First-principles data

Crystal, Space group, Case, Functional, Remark, Result
isolated neutral Co–Te diatomic system, -, "lowest electronic state found, classical scattering by the repulsive part of the potential, by centre-of-mass energy", scalar-relativistic MP2, "not checked against measurements; less sure, as one determinant describes the pair poorly", momentum-transfer cross section (at 100 eV) 4.30 Å²
Σ59 (553)[1-10] symmetric tilt grain boundary in fcc Cu, -, -, r²SCAN, this method missed its lab check, grain boundary energy 0.872 J/m²; excess volume per area 0.25 Å
gas-phase reaction Sn(OiPr)4 → Sn(OiPr)3 + OiPr, -, -, a collision-limit estimate on ωB97M-V//PBE0-D3(BJ), not checked against measurements, log10 of an upper bound on the high-pressure rate constant in s⁻¹ (200 °C) -15.0; log10 of an upper bound on the high-pressure rate constant in s⁻¹ (300 °C) -8.7; log10 of an upper bound on the high-pressure rate constant in s⁻¹ (400 °C) -4.3
gas-phase dissociative electron attachment e⁻ + Rh(acac)(CO) → Rh(CO) + acac⁻, -, acac: acetylacetonato, B2GP-PLYP-D3(BJ)//ωB97X-D3(BJ), not checked against measurements, thermochemical threshold energy at 0 K 0.69 eV
isolated neutral V–I diatomic system, -, "lowest electronic state found, positive if the I end is positive", scalar-relativistic r2SCAN, -, dipole moment (0.3 Å apart) 1.99 D; dipole moment (0.35 Å apart) 1.67 D; dipole moment (0.4 Å apart) -0.96 D; dipole moment (0.45 Å apart) -2.33 D; dipole moment (0.5 Å apart) -1.37 D; dipole moment (0.6 Å apart) -0.94 D
reaction of H3PO4 with Si(CH3)2(NH2)–NHSiH3 (model compound for SiCN) that cleaves the Si–N linkage in aqueous solution, -, "3 further explicit waters, etchant at 1 mol/L, associative path", B3LYP-D4/C-PCM, this method missed its lab check; ωB97M-V's Si-N barriers are far below those from measured etch rates, Gibbs energy rise at 25 °C (between the two points that set ωB97M-V's barrier) 39.8 kJ/mol
oxygen vacancy (V_O) in the vicinity of the SiO2/GaN(1-100) interface, -, "5.4 Å into the amorphous SiO2 from interface 2, at a site bonded to 2 Si", HSE06, one site in one model, "net spin moment (charge state +2) 0.00 μB; shortest distance across the vacancy, Si-Si (charge state +2) 4.59 Å"
surface step Al(C2H5)2* + RhCl(CO)2* → Al(C2H5)2Cl* + Rh(CO)2* on the Al/Rh-terminated (110) face of RhAl, -, -, r2SCAN+rVV10//rev-vdW-DF2, this method puts whole depositions too far uphill, reaction energy (each species adsorbed separately) -0.75 eV
F diffusion along the Σ5 (210)[001] symmetric tilt grain boundary in fcc Al, -, -, PBEsol, the same calculation in r2SCAN missed its lab check, segregation energy from its most stable site in bulk Al (negative if bound) -0.65 eV
vacuum-separated ZrO2 (112) slab containing 8 cation planes and constructed from the tetragonal structure (space group P42/nmc), -, "indexed on a 3.6 × 3.6 × 5.2 Å cell, in-plane lattice relaxed, with areas as cut, bare", PBEsol on r2SCAN+rVV10 geometries, "not checked against measurements; the film left that phase as it relaxed, and what it became depends on the search", "excess energy per surface area (mean of both faces, relative to the crystal) 1.161 J/m²; energy relative to the bulk monoclinic (P21/c) phase 413.6 meV per cation; magnitude of the difference between its faces' vacuum levels 0.00 eV"
Ta2N (tantalum nitride), P-3m1, "randomly distributed substitutional Cl on N sites, 6.1 per 100 lattice sites, or 18% of the N sites", r2SCAN on PBEsol geometries, many defects may have changed form on relaxing; not fully relaxed, rough share of the projected density of states at the Fermi level (on Ta) 95 %; rough share of the projected density of states at the Fermi level (on N) 4 %; rough share of the projected density of states at the Fermi level (on Cl) 1 %
"one Mo atom on suspended single-layer 1T-SnS2 with a closest-spaced pair of V_S, one per face", -, -, r2SCAN+rVV10, not checked against measurements, barrier to pass through the sheet from where it lands 1.75 eV